LAK on r2SCAN geometries gives an O atom (neighbours Ga at 1.84 Å (which has 4 O), In at 2.17 Å (5 O), In at 2.27 Å (4 O); 3.09 Å from the defect) at an O vacancy (charge +1; the missing O was bonded to 3 In and 1 Ga; nearest metals In at 2.0 Å, In at 2.3 Å, In at 2.5 Å, Ga at 2.7 Å and Zn at 3.5 Å) in amorphous InGaZnO4 of low density (4.75 g/cm³) (remark: a learned potential made the glass; this form is never the stable one in HSE06) an atomic s spin population ρs in the PAW sphere of 0.010 electrons and a p-electron spin moment of the atom within its PAW sphere of 0.056 electrons.